DFT results

formula & case & functional & remark & computed band gap E$_{g}$ (counting any defect levels) [eV] \\
\hline
Er-doped monoclinic Hf$_{0.5}$Zr$_{0.5}$O$_{2}$ (P21/c) with Er on 6.25% of cation sites and charge-compensating vacancies on 1.56% of O sites & film constrained in plane to the (111) net of the polar phase, biaxially strained by 0%, own lowest-energy orientation, alloy modeled by one Hf$_{15}$Zr$_{15}$Er$_{2}$O$_{63}$ SQS & PBEsol & not checked against measurements; the monoclinic phase is strongly distorted; 4f levels left out & 3.86 \\